DFT results

harmonic transition-state theory on RPBE//rev-vdW-DF2 predicts that the conversion of adsorbed CH$_{2}$CC and adsorbed oxygen into adsorbed CHCC and adsorbed OH on Ru(0001) has a log10 k$_{fwd}$ (s⁻¹ per site, unit coverages) at 200 °C of -3.9, a log10 k$_{fwd}$ (s⁻¹ per site, unit coverages) at 300 °C of -0.9, a log10 k$_{fwd}$ (s⁻¹ per site, unit coverages) at 400 °C of 1.2 and a 300 °C reverse rate constant per site at unit coverages, log10(k/s⁻¹) of 5.4.